Calculated properties

We ran DFT-r2SCAN on a Ga atom (bonded to 5 O; to 4 O without the defect; 3.45 Å from the defect) at interstitial H (charge -1; as a hydroxyl; nearest metals Ga at 2.5 Å, In at 2.7 Å, Ga at 3.2 Å, In at 3.2 Å and Ga at 3.5 Å) in amorphous 2:2:1 indium-gallium-zinc oxide (remark: not checked against measurements; a learned potential made the glass; it may ionize in a larger cell; metals trap two of the electrons, and in HSE06 such forms are almost never as stable as charge +1; includes a lasting rearrangement of the glass; without the cell's charged background, about 0.2 eV higher per unit of positive charge; with the core hole its sign may differ) and found that its initial-state ΔBE(Ga 1s) vs. the Ga mean in the defect-free film is -0.31 eV and its initial-state contribution to the Ga 1s binding energy shift, referenced to the same atom with no defect present is -0.39 eV. We ran DFT-PBEsol on P42/nmc-phase HfO₂ whose cation sites are 3.12% Ba and whose O sites are 1.56% vacant, the vacancies compensating the dopant (polar-phase (001) in-plane lattice, ε∥ = +2%, this phase in its lowest-energy epitaxial orientation, single quasirandom Hf₃₁BaO₆₃ supercell) (remark: the same calculation in r2SCAN+rVV10 missed its lab check; the tetragonal cell is distorted, and is tetragonal only on average) and found that its relative energy with respect to the ferroelectric Pca2_1 film is 68.8 meV per formula unit. When the reaction cyclo[C(C(CH)(CH2))CCHC(CH2)CHCH]* → cyclo[C(C(C)(CH2))CCHC(CH2)CHCH]* + H* on Ru(10-15) is calculated with rev-vdW-DF2 (remark: this method missed its lab check), the Ea from the adsorbed reactant is 0.90 eV. When an isolated system of one neutral vanadium atom and one neutral silver atom (unrestricted formalism, lowest electronic state obtained) is calculated with scalar-relativistic PBE0 (remark: unlike r2SCAN's), the number of excess majority-spin electrons at a distance of 0.6 Å is 4. We ran DFT-r2SCAN on an O atom (bonded to 1 In, 1 Ga and 1 Zn; 3.87 Å from the defect) at interstitial H (charge +1; as a hydroxyl; nearest metals Ga at 2.3 Å, Zn at 2.5 Å, In at 2.6 Å, Ga at 2.8 Å and Zn at 3.4 Å) in amorphous InGaZnO4 of low density (5.24 g/cm³) (remark: such values missed their lab check; a learned potential made the glass; includes a lasting rearrangement of the glass) and found that its ¹⁷O NMR quadrupolar coupling parameter C_Q is 5.05 MHz and its electric-field-gradient (EFG) asymmetry η is 0.42. When the reaction CpH* → (Cp)* + H* on Co/Si-terminated CoSi2(110) is calculated with harmonic transition-state theory on r2SCAN+rVV10//rev-vdW-DF2 (remark: the same calculation in rev-vdW-DF2 missed its lab check on barriers), the lg(k_fwd/s⁻¹) at 200 °C is 4.9, the lg(k_fwd/s⁻¹) at 300 °C is 6.3, the lg(k_fwd/s⁻¹) at 400 °C is 7.2, the log10 kb (s⁻¹ per site, unit coverages) at 300 °C is 7.3 and the common logarithm of the reaction probability per molecule striking the surface from the gas at 300 °C is 0.0. We ran ωB97M-V//ωB97X-D3(BJ) on the gas-phase dissociative ionization e⁻ + MoOCl(OiPr) → MoO(OiPr)⁺ + Cl + 2 e⁻ (remark: not checked against measurements) and found that its reaction threshold energy from thermochemistry at 0 K is 11.82 eV. We ran r2SCAN+rVV10 on Mo(NMe2)4 adsorbed on Si(100)-(2×1), with one OH and one H on each dimer, and every OH on the same side of the row (coverage 0.85 per nm², intact) (remark: not checked against measurements; the gap nearly closes, so it's sensitive to the cell and method) and found that its binding energy to the surface (negative if bound) is -0.87 eV. We ran LC-ωPBE-D3(BJ)/SMD//B3LYP-D4 on the cleavage of the Si–Cl bond in the Si(SiH₃)₃–Cl cluster model of halogen-etched silicon by OH⁻ in aqueous solution (3 more waters included explicitly, 1 mol dm⁻³ etchant, proceeds directly with no adduct) (remark: this method missed its lab check; the change with temperature is unreliable; rough, as its top isn't a saddle) and found that its lg(k/s⁻¹) per bond from Eyring theory at 80 °C and c(etchant) = 1 mol/L is 4.5. When pyridine adsorbed on TiN(111), with a full layer of O in the places of the next N (coverage 1.08 per nm², intact) is calculated with rev-vdW-DF2 (remark: not checked against measurements; an idealized termination; a bond of the surface opens), the binding energy to the surface (negative if bound) is -0.79 eV. When a Zn atom (bonded to 5 O; 3.55 Å from the defect) at an O vacancy (charge 0; the missing O was bonded to 2 In, 1 Ga and 1 Zn; nearest metals Ga at 1.7 Å, Zn at 1.7 Å, In at 2.5 Å, In at 3.0 Å and Ga at 3.5 Å) in amorphous 5:1:3 indium-gallium-zinc oxide is calculated with HSE06 on r2SCAN geometries (remark: such values missed their lab check; a learned potential made the glass), the ⁶⁷Zn quadrupole coupling C_Q (eQV_zz/h) is -12.6 MHz. When the aqueous cleavage of the Ge-H bond of GeH(GeH3)2-H (a cluster model of germanium) by HF2⁻ (4 further explicit waters, etchant at 1 mol/L, direct path with no adduct) is calculated with ωB97M-V/SMD//B3LYP-D4 (remark: this method missed its lab check), the relative Gibbs energy of the pre-reactive complex (25 °C, separated reactants as zero) is 25.9 kJ mol⁻¹, the ΔG‡ vs. separated reactants (Ge–F formation, Ge–H cleavage, H transfer, 25 °C) is 133.0 kJ mol⁻¹ and the free energy of the product complex with respect to the isolated reactants at 25 °C is 17.1 kJ mol⁻¹. We ran rev-vdW-DF2 on the reaction 2 MoO2Br2(g) + SiH(CH3)3(g) → Mo(s) + MoOBr2(g) + SiBr2(g) + 3 CO(g) + 5 H2(g) (remark: this method missed its lab check, putting depositions too far uphill) and found that its reaction energy (electronic) is 9.54 eV, its reaction free energy at 200 °C with each gas at 1 bar is 4.00 eV, its reaction free energy at 300 °C with each gas at 1 bar is 3.05 eV and its reaction free energy at 400 °C with each gas at 1 bar is 2.10 eV. We ran PBEsol ΔSCF on r2SCAN+rVV10 geometries on a surface Si atom (bonded to 4 O; 1.8 Å below the surface's top heavy atom; one of 4 alike) of hydroxylated α-cristobalite SiO₂(101) (single silanols, 4.9 OH/nm²) (remark: its lab check passed, but had no case like this) and found that its Si 2p3/2 core-electron binding energy (CEBE) relative to vacuum after calibration to a single measured line is 108.40 eV and its Si 2p3/2 BE shift from the substrate signal is 0.00 eV. We ran DFT-r2SCAN on sulfur on Al sites in the Al₃Sc(111) / N-terminated TiN(111) coincidence interface (1 solute per 0.87 nm², 1:4 surface unit cell match, twist angle 0°, TiN strain -3.4% and -3.4%) (remark: this method missed its lab check; an idealized interface, with no sites tried inside the TiN; the conductor would break within itself first) and found that its Rice-Wang ΔW_sep per solute, solute retained on the cleaved Al₃Sc surface (< 0 embrittling) is -1.43 eV and its change in work of separation per unit area, solute on the Al₃Sc fracture surface is -0.26 J/m^2. We ran scalar-relativistic r2SCAN on an isolated system of one neutral fluorine atom and one neutral antimony atom (lowest-energy electronic solution found) and found that its highest occupied molecular orbital energy at a separation of 0.2 Å is -7.83 eV, its highest occupied molecular orbital energy at a separation of 0.25 Å is -7.64 eV, its highest occupied molecular orbital energy at a separation of 0.3 Å is -7.25 eV, its highest occupied molecular orbital energy at a separation of 0.35 Å is -6.20 eV, its highest occupied molecular orbital energy at a separation of 0.4 Å is -4.61 eV and its highest occupied molecular orbital energy at a separation of 0.45 Å is -3.50 eV. When solid Ti(C5H5)Cl3 (molecular crystal, space group P21/m, 2 formula units per primitive cell) is calculated with PBE0-D4//rev-vdW-DF2 (remark: the same calculation in rev-vdW-DF2 missed its lab check on differences between like compounds), the static-lattice sublimation energy is 82.8 kJ mol⁻¹, the ΔH_subl at T = 298 K is 77.2 kJ mol⁻¹ and the D4 term of the sublimation energy excluding zero-point and thermal effects is 72.1 kJ mol⁻¹. We ran r2SCAN+rVV10//rev-vdW-DF2 on the (100) surface of HfSi (Pnma) (outer planes as cut: Hf/Hf/Si/Si at depths of 0.0/1.0/1.9/2.5 Å, axes: 6.9 × 3.8 × 5.2 Å) (remark: not checked against measurements) and found that its surface energy σ (at mid-range chemical potentials) is 3.52 J/m^2. When polar orthorhombic (Pca21) ZrO2 with La on 6.25% of the cation sites and compensating vacancies on 1.56% of the O sites (stress-free, one quasi-random Zr30La2O63 cell, uniform polarization reversal with the polar and spacer layers swapping roles) is calculated with DFT-r2SCAN (remark: not checked against measurements), the ferroelectric switching barrier is 34.6 meV per formula unit, the ΔE(reversed − initial), same dopant site occupancy is 24.9 meV per formula unit and the c-axis spontaneous polarization, half the polarization change on switching is 42.4 μC/cm². When one Rh atom on free-standing monolayer 1H-MoS₂ with one S vacancy in the top face, under 2% biaxial tensile strain is calculated with rev-vdW-DF2 on r2SCAN+rVV10 geometries (remark: not checked against measurements), the energy barrier for penetration through the sheet from above, measured from the landing site is 3.58 eV and the bottom-to-top penetration barrier (Eb) from the as-landed adsorbed state is 1.91 eV. We ran RPBE on off-center substitutional C at the Al site in AlOs (Pm-3m) (remark: not checked against measurements) and found that its defect formation energy relative to the lowest-energy C site at the Os-rich limit where a native defect becomes spontaneous is 0.88 eV, its defect formation energy relative to the lowest-energy C site at the Al-rich limit where a native defect becomes spontaneous is 1.86 eV and its formation energy relative to the most stable C site, at the midpoint of the chemical potential range is 1.37 eV. When CH₃* on Si-terminated IrSi(011) (axis setting b < a < c) (surface cell area 1.57 nm²) is calculated with rev-vdW-DF2 (remark: not checked against measurements; the surface itself rearranges; a forced packing, past saturation), the integral adsorption energy per adsorbate at 12.7 nm⁻² (negative if bound) is -1.49 eV. When Si–Si scission by 2 HF(aq) in Si(SiH₃)(OH)₂-SiH₃ (Si cluster model) (associative mechanism, not the lowest pathway located, 3 additional explicit waters, preformed etchant complex at 1 mol/L) is calculated with r2SCAN-D4/SMD//B3LYP-D4 (remark: this method missed its lab check), the activation free energy at 25 °C (largest rise from the reactants or any earlier minimum) is 74.4 kJ mol⁻¹. When the gas-phase reaction SiCl3CH2CHCH2 → CH2CHCH2Cl + SiCl2 is calculated with r2SCAN-D4//PBE0-D3(BJ) (remark: the same calculation in ωB97M-V missed its lab check on main-group barriers; the saddle lies below the separated products), the enthalpy barrier at 298 K for one step is 313.5 kJ mol⁻¹. When CH₂C(OH)CHCO on the (111) surface of rhodium is calculated with r2SCAN+rVV10//rev-vdW-DF2 (remark: the same calculation in rev-vdW-DF2 missed its lab check on binding energies; the slab's lower magnetic state isn't used), the harmonic free energy of adsorption at 10 Pa and 200 °C is -2.07 eV, the harmonic free energy of adsorption at 10 Pa and 300 °C is -1.75 eV and the harmonic free energy of adsorption at 10 Pa and 400 °C is -1.44 eV. When an isolated pair of neutral Fe and Pd atoms (lowest electronic state found, relative to the separate atoms) is calculated with scalar-relativistic Hartree-Fock (remark: not checked against measurements), the V(r = 0.7 Å) is 556.3 eV, the V(r = 0.8 Å) is 320.1 eV, the V(r = 0.9 Å) is 193.0 eV, the V(r = 1 Å) is 120.5 eV, the V(r = 1.1 Å) is 77.65 eV and the V(r = 1.2 Å) is 51.70 eV. When the reaction O-H* + Ru(PhEt)(Et-chd) → O-Ru(Et-chd)(PhEt·H)* (Ru(PhEt)(Et-chd) = (1-ethyl-1,4-cyclohexadiene)(ethylbenzene)ruthenium) on β-Si₃N₄(0001) with 6.0 OH/nm² and 6.0 NH/nm² (1.50 nm² slab cell, gas phase at 10 Pa) is calculated with transition-state theory on HSE06-D3(BJ)//r2SCAN+rVV10 (remark: r2SCAN+rVV10 missed its lab check on sticking probabilities; a lower path may exist; the slab has a lower form; with estimated vibrations), the log10(k/s⁻¹) from the adsorbed state at 250 °C is -1.2. When the gas-phase dissociative electron attachment e⁻ + GeH3(iBu) → GeH3⁻ + iBu is calculated with r2SCAN-D4//ωB97X-D3(BJ) (remark: not checked against measurements), the reaction threshold energy from thermochemistry at 0 K is 1.35 eV. We ran r2SCAN with HSE06 band edges on the point defect Crᵢ in B₄C (Cm) (remark: a lower state may be missing; less sure for a partly filled d or f shell; an unsure finite-size correction; the host's gap may be too narrow) and found that its transition level ε(2+/1+) measured from the VBM is 1.21 eV and its transition level ε(2+/1+) measured down from the CBM is 2.59 eV. When an In atom (neighbours O at 2.05, 2.13, 2.14, 2.18 and 2.19 Å; nearest metal Ga at 3.05 Å; 3.72 Å from the defect) at interstitial H (charge +1; as a hydroxyl; nearest metals Zn at 2.4 Å, Zn at 2.4 Å, In at 2.5 Å, Zn at 2.8 Å and In at 2.9 Å) in amorphous In-Ga-Zn oxide (In:Ga:Zn = 5:1:6) is calculated with LAK ΔSCF on r2SCAN geometries (remark: not checked against measurements; a learned potential made the glass; without the cell's charged background, about 0.2 eV higher per unit of positive charge), the ΔEB(In 3d) with respect to the pristine-film In average is 0.08 eV. When one He atom in 7 at.% F-doped silica glass (SiOF) modeled as Si₃₆F₈O₆₈ is calculated with transition-state theory on rev-vdW-DF2 on r2SCAN+rVV10 geometries (remark: not checked against measurements; the glass is a bond-switching model; uncertain by an order of magnitude or more; a real film may be far more permeable), the log10 of the permeation coefficient in mol/(m·s·Pa) (low-pressure limit, 25 °C, median of 5 cells) is -16.0, the log10 of the permeation coefficient in mol/(m·s·Pa) (low-pressure limit, 200 °C, median of 5 cells) is -14.9, the log10 of the permeation coefficient in mol/(m·s·Pa) (low-pressure limit, 400 °C, median of 5 cells) is -14.3 and the log10 of the permeation coefficient in mol/(m·s·Pa) (low-pressure limit, 900 °C, median of 5 cells) is -13.6. We ran PBEsol ΔSCF on r2SCAN+rVV10 geometries on a Cl atom (in Cl3Mo; bonded to Mo, and to Co of the surface; one of 2 alike) of the adsorbed product of the step MoCl4* → MoCl3* + Cl* (earlier: MoCl5 dissociates at its bond to Cl) on clean Co(0001) surface (adsorbed at a surface density of 1.19 × 10¹⁴ per cm²) (remark: not checked against measurements; the product may have lower forms) and found that its Cl 2p3/2 binding energy shift relative to Cl bonded to H in gas-phase HCl (work function of the adsorbate-free surface added) is -3.67 eV.